GaSiCN [R3m, rhombohedral] (temperature: 300, grain: 20) was studied in HSE06, where its κ$_{ph}$ at 300 K along the most thermally conductive direction, from the BTE at the HSE06 level equals 183.62 W/mK, its mean phonon thermal conductivity κ$_{ph}$ at 300 K for isotopically pure material (Boltzmann transport, HSE06) equals 185.43 W/mK, its Γ$_{4ph}$/Γ$_{total}$ of heat-carrying modes (300 K, BTE, HSE06) equals 1.8 %, its κ-weighted median phonon MFP (HSE06, BTE, 300 K) equals 428.5 nm, its aa component of the lattice thermal conductivity tensor at 300 K (phonon Boltzmann equation, DFT-HSE06) equals 183.62 W/mK and its HSE06 phonon thermal conductivity in the b direction at 300 K from Boltzmann transport theory equals 183.62 W/mK.
ZrSn2O6 [Pmn21] (temperature: 300) was studied in HSE06, where its κ$_{ph}$ at 300 K along the most thermally conductive direction, from the BTE at the HSE06 level equals 34.95 W/mK, its mean phonon thermal conductivity κ$_{ph}$ at 300 K for isotopically pure material (Boltzmann transport, HSE06) equals 26.61 W/mK, its Γ$_{4ph}$/Γ$_{total}$ of heat-carrying modes (300 K, BTE, HSE06) equals 3.0 %, its κ-weighted median phonon MFP (HSE06, BTE, 300 K) equals 62.8 nm, its aa component of the lattice thermal conductivity tensor at 300 K (phonon Boltzmann equation, DFT-HSE06) equals 34.95 W/mK and its HSE06 phonon thermal conductivity in the b direction at 300 K from Boltzmann transport theory equals 20.10 W/mK.
Within HSE06, Cs2ZrBi2 [Ibam] (temperature: 300) is found to have a κ$_{ph}$ at 300 K along the most thermally conductive direction, from the BTE at the HSE06 level of 1.10 W/mK, a mean phonon thermal conductivity κ$_{ph}$ at 300 K for isotopically pure material (Boltzmann transport, HSE06) of 0.54 W/mK, a Γ$_{4ph}$/Γ$_{total}$ of heat-carrying modes (300 K, BTE, HSE06) of 24.5 %, a κ-weighted median phonon MFP (HSE06, BTE, 300 K) of 10.5 nm, an aa component of the lattice thermal conductivity tensor at 300 K (phonon Boltzmann equation, DFT-HSE06) of 0.27 W/mK and a HSE06 phonon thermal conductivity in the b direction at 300 K from Boltzmann transport theory of 0.22 W/mK.
WTe$_{9}$O$_{30}$ [R-3, rhombohedral] (temperature: 300) was studied in HSE06, where its κ$_{ph}$ at 300 K along the most thermally conductive direction, from the BTE at the HSE06 level equals 43.20 W/mK, its mean phonon thermal conductivity κ$_{ph}$ at 300 K for isotopically pure material (Boltzmann transport, HSE06) equals 34.82 W/mK, its Γ$_{4ph}$/Γ$_{total}$ of heat-carrying modes (300 K, BTE, HSE06) equals 2.0 %, its κ-weighted median phonon MFP (HSE06, BTE, 300 K) equals 99.5 nm, its aa component of the lattice thermal conductivity tensor at 300 K (phonon Boltzmann equation, DFT-HSE06) equals 29.51 W/mK and its HSE06 phonon thermal conductivity in the b direction at 300 K from Boltzmann transport theory equals 29.51 W/mK.
Within HSE06, spinel Rh$_{2}$MgO$_{4}$ (temperature: 300) is found to have a κ$_{ph}$ at 300 K along the most thermally conductive direction, from the BTE at the HSE06 level of 69.92 W/mK, a mean phonon thermal conductivity κ$_{ph}$ at 300 K for isotopically pure material (Boltzmann transport, HSE06) of 70.26 W/mK, a Γ$_{4ph}$/Γ$_{total}$ of heat-carrying modes (300 K, BTE, HSE06) of 2.5 %, a κ-weighted median phonon MFP (HSE06, BTE, 300 K) of 246.6 nm, an aa component of the lattice thermal conductivity tensor at 300 K (phonon Boltzmann equation, DFT-HSE06) of 69.92 W/mK and a HSE06 phonon thermal conductivity in the b direction at 300 K from Boltzmann transport theory of 69.92 W/mK.
Within HSE06, CoLiSiO$_{4}$ [Imma, orthorhombic] is found to have a κ$_{ph}$ at 300 K along the most thermally conductive direction, from the BTE at the HSE06 level of 54.77 W/mK.
Within HSE06, TbY$_{3}$O$_{6}$ (terbium yttrium oxide) [Ia-3, cubic] (temperature: 300) is found to have a κ$_{ph}$ at 300 K along the most thermally conductive direction, from the BTE at the HSE06 level of 10.28 W/mK, a mean phonon thermal conductivity κ$_{ph}$ at 300 K for isotopically pure material (Boltzmann transport, HSE06) of 10.34 W/mK, a Γ$_{4ph}$/Γ$_{total}$ of heat-carrying modes (300 K, BTE, HSE06) of 2.0 %, a κ-weighted median phonon MFP (HSE06, BTE, 300 K) of 130.0 nm, an aa component of the lattice thermal conductivity tensor at 300 K (phonon Boltzmann equation, DFT-HSE06) of 10.28 W/mK and a HSE06 phonon thermal conductivity in the b direction at 300 K from Boltzmann transport theory of 10.28 W/mK.
TiSn$_{7}$O$_{16}$ (titanium tin oxide) [Cmmm, orthorhombic] (temperature: 300) was studied in HSE06, where its κ$_{ph}$ at 300 K along the most thermally conductive direction, from the BTE at the HSE06 level equals 26.48 W/mK, its mean phonon thermal conductivity κ$_{ph}$ at 300 K for isotopically pure material (Boltzmann transport, HSE06) equals 25.38 W/mK, its Γ$_{4ph}$/Γ$_{total}$ of heat-carrying modes (300 K, BTE, HSE06) equals 3.8 %, its κ-weighted median phonon MFP (HSE06, BTE, 300 K) equals 74.7 nm, its aa component of the lattice thermal conductivity tensor at 300 K (phonon Boltzmann equation, DFT-HSE06) equals 24.79 W/mK and its HSE06 phonon thermal conductivity in the b direction at 300 K from Boltzmann transport theory equals 22.59 W/mK.